Compound & Space group & Functional & Result \\
\hline
MgRh2Si & P4/mmm & DFT (r2SCAN) & E_form -0.79 eV atom⁻¹ \\
Zr3TiCu2 & P4mm & DFT (r2SCAN) & mean Bader atomic volume of zirconium 18.8 Å3; mean Bader atomic volume of titanium 13.3 Å3; mean Bader atomic volume of copper 19.4 Å3 \\
CuCrSnTe4 & #74 & r2SCAN+rVV10 & average Bader charge of Cu 0.25 e; average Bader charge of Cr 1.03 e; average Bader charge of Sn 0.88 e; average Bader charge of Te -0.54 e \\
Ca2Pd3Ga4Sn & #115 & DFT (r2SCAN) & 450 nm reflectance 49 %; 550 nm reflectance 56 %; 633 nm reflectance 68 %; 650 nm reflectance 69 % \\
MgNiBi & #129 & DFT (r2SCAN) & bare conduction-electron plasma energy E_p 4.16 eV; minimum principal-axis bare plasma energy ħω_p,min 3.59 eV; position of the lowest plasmon resonance 14.29 eV; opaque-surface solar absorptance α_sol 53 %; visible light transmittance of a 10 nm film 34 %; hyperbolic bandwidth 0.00 eV \\
Sr2Pd4ZnGe3 & #115 & DFT (r2SCAN) & plasma energy ħω_p 4.65 eV; root mean square (RMS) electron velocity on the Fermi surface 5.64 ×10⁵ m/s; product of resistivity and mean free path 13.8 ×10⁻¹⁶ Ω m²; minimum plasma frequency 3.73 eV; maximum Drude plasma frequency 5.05 eV; resistivity–mean free path product along the best axis 11.4 ×10⁻¹⁶ Ω m² \\
AuSbSe & #15 & r2SCAN+rVV10 & atomic volume 24.5 Å³/atom \\
BiMnNbO5 & #2 & r2SCAN+U & elastic constant C11 95.1 GPa; elastic constant C12 30.4 GPa; elastic constant C13 35.2 GPa; elastic constant C22 94.1 GPa; elastic constant C23 27.8 GPa; elastic constant C33 93.1 GPa \\
Cd2(SO4)(OH)2 & #15 & DFT (r2SCAN) & elastic constant C11 116 GPa; elastic constant C12 52.6 GPa; elastic constant C13 57.2 GPa; elastic constant C22 98.5 GPa; elastic constant C23 57.6 GPa; elastic constant C33 116 GPa \\
SrHf4Te8 & #12 & r2SCAN+rVV10 & E_form -1.08 eV atom⁻¹ \\
HfTiC & #59 & DFT (r2SCAN) & elastic constant C44 86.1 GPa; elastic constant C55 79.3 GPa; elastic constant C66 123 GPa \\
Cs3Cu2Br5 & #62 & r2SCAN+rVV10 & electron mass parallel to the b-axis 0.33 m0; c-axis electron effective mass 0.37 m0; electron effective mass along a 0.40 m0 \\
Zr2Pd2Ga3 & #12 & DFT (r2SCAN) & E_form -0.68 eV atom⁻¹ \\
Sr10Ca & C2/m & DFT (r2SCAN) & E_form 0.01 eV atom⁻¹ \\
CaCoGa & #129 & DFT (r2SCAN) & 3d orbital population per Co atom (occupied states) 7.9; normalized first moment of the occupied Co 3d projected density of states about E_F -2.18 eV; 4s orbital population per Ga atom (occupied states) 1.5; normalized first moment of the occupied Ga 4s projected density of states about E_F -6.55 eV; 4p orbital population per Ga atom (occupied states) 3.0; normalized first moment of the occupied Ga 4p projected density of states about E_F -2.23 eV \\
Rb3TcH8 & I-42m & DFT (r2SCAN) & atomic volume 14.8 Å³/atom \\